Simulation summary

triclinic C7H5I2NO2 (space group P-1); HSE06+D3(BJ); computed minimum vertical band gap 3.669 eV; hole effective mass (harmonic mean over directions) 2.047 m_e
monoclinic Ba2Au2Sn (space group C2/c); PBEsol; bulk elastic modulus 47 GPa
NbAg2 (space group P6/mmm), +1.12% shear strain between [0001] and [1-100]; r2SCAN; mean nearest-neighbour distance 2.699 Å; shortest Ag nearest-neighbour distance 2.699 Å; longest Ag bond length in the first coordination shell 3.039 Å
orthorhombic MnCu2 (space group Immm); PET-OMat-S (machine-learned potential) (remark: doubtful: it relaxed to a cell whose proportions differ from the given one's by over 8%); V/N 12.6 Å^3/atom